Compound & Case & Method & Remark & log10(net TOF / s⁻¹) at 150 °C, without competing reactions & log10(net TOF / s⁻¹) at 250 °C, without competing reactions & log10(net TOF / s⁻¹) at 350 °C, without competing reactions \\
\hline
a-SiO$_{2}$ (4.1 OH/nm²) & reaction [C5H9O2]* + HfCp(NMe2)3 → NMe2* + [C5H9O2]Hf(C5H5)(NMe2)2 (HfCp(NMe2)3 = (cyclopentadienyl)tris(dimethylamido)hafnium) at a full inhibitor layer of pivalic acid (bound by tBuCOOH + OH* → C5H9O2* + H2O; 2.8 per nm²), surface cell area 1.45 nm², p = 10 Pa & transition-state theory on optB88-vdW//r²SCAN+rVV10 & not checked against measurements; a spectator ligand has slipped on or left its metal; one patch of a glass that a learned potential made; the slab has a lower form; with estimated vibrations & -20.6 & -17.8 & -15.9 \\